Calculated properties

IrAl3 in P63/mmc | rVV10 | density of states within about 0.4 eV of the Fermi level 0.230 states/eV per atom
tetragonal Sc₂Pt₄ZnSi₃ in P-4m2 | DFT-LDA | density of states within about 0.4 eV of the Fermi level 0.578 states/eV per atom
Ru2Al11Pb in P1, far pair | DFT (PBEsol) (remark: doubtful: the average over energy may be far from the value at the Fermi level itself, and can even change the other way) | density of states within about 0.4 eV of the Fermi level 0.324 states/eV per atom
monoclinic Ba₆Sn₃AlIn₂ in Cm | vdW-DF | density of states within about 0.4 eV of the Fermi level 0.504 states/eV per atom
monoclinic ZnAuAg₃ in Cm | HSE06 hybrid DFT (remark: doubtful: the k-mesh, or the interpolation on it, may be too coarse) | density of states within about 0.4 eV of the Fermi level 0.242 states/eV per atom
Pd2In3 in P-3m1, Pb substituting for In (6-fold site), 11.1% Pb | WC | density of states within about 0.4 eV of the Fermi level 0.297 states/eV per atom
trigonal TiCo₂NiSi₅ in P3m1, neutral nickel monovacancy, supercell of 36 atoms | HSE06 hybrid DFT | density of states within about 0.4 eV of the Fermi level 0.282 states/eV per atom
CrRhPtPd in Pm | HSE06 hybrid DFT | density of states within about 0.4 eV of the Fermi level 0.535 states/eV per atom | largest spin moment on one atom 3.205 μB
YNi4Sb2 in P42/mnm | DFT-LDA | density of states within about 0.4 eV of the Fermi level 0.787 states/eV per atom
hexagonal Sr₅Al₆ in P-6m2, neutral strontium monovacancy (16-fold site), supercell of 33 atoms | DFT-LDA | density of states within about 0.4 eV of the Fermi level 0.663 states/eV per atom
Zr2S in P63/mmc, neutral S vacancy, 24-atom cell | DFT (PBEsol) | density of states within about 0.4 eV of the Fermi level 0.651 states/eV per atom
tetragonal Ba₂Mg₄Sn₃Sb in P-4m2, bismuth substituting for antimony, substitution level 1/4 | HSE06 hybrid DFT (remark: doubtful) | density of states within about 0.4 eV of the Fermi level 0.193 states/eV per atom
orthorhombic CoNi₂Cu₃Al₆ in Cmmm, cadmium substituting for aluminum (8-fold site), 4.17% Cd doping | AM05 | density of states within about 0.4 eV of the Fermi level 0.331 states/eV per atom
trigonal NbWAlC in P-3m1 | HSE06 hybrid DFT | density of states within about 0.4 eV of the Fermi level 0.322 states/eV per atom
rhombohedral Pd₃Ni₃Ag₂AuIn₆ in R3 | HISS | density of states within about 0.4 eV of the Fermi level 0.351 states/eV per atom | energy of mixing from PdNiAuIn2 and PdNiAgIn2 in the P3m1 structure 1.275 meV/atom
CsCl-type VRu | TM (remark: doubtful: the cells may be in different spin or electronic states, so their differences needn't come from the stated change) | density of states within about 0.4 eV of the Fermi level 1.599 states/eV per atom